First-principles data

InY3S (space group Pm-3m, cubic) | PET-MAD-S 1.6 (machine-learned potential) | lowest zone-center optical phonon frequency (negative if imaginary): 74.26 cm⁻¹
Al3InN3As (space group R3m, rhombohedral) | r²SCAN | lowest zone-center optical phonon frequency (negative if imaginary): 81.18 cm⁻¹
Ga2BiLaO6 (space group R3, rhombohedral) | HSE | lowest zone-center optical phonon frequency (negative if imaginary): 85.16 cm⁻¹
Pb4AgNi (space group P4/mmm, tetragonal) | HSE | lowest zone-center optical phonon frequency (negative if imaginary): 22.27 cm⁻¹
Zr3CuAl3Sn2 (space group P-62m) | GGA-PBEsol | lowest zone-center optical phonon frequency (negative if imaginary): 100.1 cm⁻¹
TiGeO4 (space group I-4m2, tetragonal), -3.6% biaxial strain in the (110) plane, other dimensions held | SevenNet-l3i5 (machine-learned potential) | lowest zone-center optical phonon frequency (negative if imaginary): 148.9 cm⁻¹
PtSiS3 (space group C2/m) | r2SCAN+rVV10 | lowest zone-center optical phonon frequency (negative if imaginary): 44.72 cm⁻¹
ordered Ge0.25Si0.75 (space group P2/m, monoclinic), -1.5% biaxial strain in the (010) plane | GGA-PBEsol | lowest zone-center optical phonon frequency (negative if imaginary): 68.30 cm⁻¹
Zr2CoNi (space group P21/m), at 12 GPa | EAM (force field) (remark: doubtful: it relaxed to a cell whose proportions differ from the given one's by over 8%) | lowest zone-center optical phonon frequency (negative if imaginary): 55.02 cm⁻¹
wurtzite ZnO (space group P63mc), -3% biaxial strain in the (10-10) plane, other dimensions held | DFT-LDA | lowest zone-center optical phonon frequency (negative if imaginary): 70.44 cm⁻¹
VSi (space group Pnma), on the lattice of TiSi | PET-OMAD-S (machine-learned potential) | lowest zone-center optical phonon frequency (negative if imaginary): 164.5 cm⁻¹
GaAgPH (space group P3m1, trigonal) | GGA-PBEsol | lowest zone-center optical phonon frequency (negative if imaginary): -56.17 cm⁻¹
RhTaTi2 (space group P4/mmm, tetragonal) | HSE | lowest zone-center optical phonon frequency (negative if imaginary): 128.3 cm⁻¹
HgZnBe2S4 (space group P-42m, tetragonal) | N12-SX | lowest zone-center optical phonon frequency (negative if imaginary): 67.26 cm⁻¹
graphite (C) (space group P63/mmc, hexagonal), +2% uniaxial strain along [1-100], other dimensions held | r2SCAN+rVV10 | lowest zone-center optical phonon frequency (negative if imaginary): 46.41 cm⁻¹
PdV2N (space group R-3m, rhombohedral) | PET-OMat-S (machine-learned potential) | lowest zone-center optical phonon frequency (negative if imaginary): 74.59 cm⁻¹
Zn2HgMg2Te5 (space group I-4m2, tetragonal), at 1.5 GPa | GGA-PBEsol | lowest zone-center optical phonon frequency (negative if imaginary): 24.42 cm⁻¹
B11 CuTi, +1.5% shear strain between [100] and [001] | EAM (force field) | lowest zone-center optical phonon frequency (negative if imaginary): 166.5 cm⁻¹
TiBaF6 (space group Fm-3m, cubic) | GGA-PBEsol | lowest zone-center optical phonon frequency (negative if imaginary): 11.26 cm⁻¹ | orientationally averaged electronic relative permittivity ε_r,∞: 2.070 | direction-averaged n(0): 1.439 | birefringence n_∥ − n_⊥ relative to the optic axis: 0.000
HfPdIn (space group P63/mmc) | GGA-PBEsol | lowest zone-center optical phonon frequency (negative if imaginary): 72.54 cm⁻¹ | phonon-limited basal-plane resistivity at 300 K: 51.79 μΩ·cm | c-axis electron-phonon resistivity at 300 K: 13.05 μΩ·cm | total EPC strength λ: 0.560 | electronic mean free path at T = 300 K: 4.625 nm
LiVF6 (space group C2/m), +1.2% uniaxial strain along [001] | GGA-PBEsol | lowest zone-center optical phonon frequency (negative if imaginary): 10.63 cm⁻¹ | orientationally averaged electronic relative permittivity ε_r,∞: 2.401 | direction-averaged n(0): 1.550
GaMg2CsSe4 (space group I-42m, tetragonal) | GGA-PBEsol | lowest zone-center optical phonon frequency (negative if imaginary): 42.99 cm⁻¹
CdCaF4 (space group I41/amd, tetragonal) | WC | lowest zone-center optical phonon frequency (negative if imaginary): 91.99 cm⁻¹
AlGa2AgY (space group I-4m2, tetragonal) | PET-OMat-S (machine-learned potential) | lowest zone-center optical phonon frequency (negative if imaginary): 68.69 cm⁻¹